First-principles data

1. Ti2V2Mn (I4/mmm): HSE06 density of electronic states g(E) within roughly 0.2 eV on either side of the Fermi level 0.617 states/eV per atom
2. BaAu2InSn, (100)-cut slab, around 9 angstroms thick, outermost gold swapped out for palladium: LDA WF 3.52 eV
3. ZrPdSb (Pnma): PET-OMAD-S (machine-learned potential) formation enthalpy -0.80 eV atom⁻¹
4. Ag4CuIn (010) surface (Amm2), 8.8 Å thick film: PBEsol (remark: doubtful) density of electronic states g(E) within roughly 0.2 eV on either side of the Fermi level 0.399 states/eV per atom